{"formula": "monoclinic AlNbO4", "sg": "C2/m", "xc": "r²SCAN", "ΔE_hull [meV per atom]": 0.0, "cohesive energy of the solid [eV per atom]": 6.66, "density [g/cc]": 4.33}
{"formula": "Mg3Nb2O8", "sg": "Cmce", "case": "O vacancy, site 8f at 0 0.24 0.23, in the growth that favours it most", "xc": "r2SCAN with HSE06 band edges", "remark": "further charges may be stable", "ΔHf (EF = E_VBM + Eg/2) [eV]": 0.10}
{"formula": "wurtz-kesterite Ag2CdSnS4", "case": "Li_Cd center", "xc": "HSE", "remark": "further charges may be stable", "(1+/1−) defect level above the top of the valence band [eV]": 0.17, "(1+/1−) defect level below the bottom of the conduction band [eV]": 1.42}
{"formula": "SrZnF4", "sg": "I41/a", "case": "Sr vacancy", "xc": "r2SCAN with HSE06 band edges", "0–0 transition energy for electron capture starting from charge state -1 [eV]": 6.30, "reorganization energy for electron capture by the q = -1 defect [eV]": 3.03, "avg. phonon energy (e⁻ capture at q = -1) [meV]": 39, "lower bound on the Huang–Rhys factor S for electron capture in charge state -1": 77.0, "classical barrier for nonradiative electron capture in the -1 charge state [eV]": 0.88, "photoluminescence peak energy for radiative recombination of a conduction-band electron with the defect in charge state -1 [eV]": 3.27}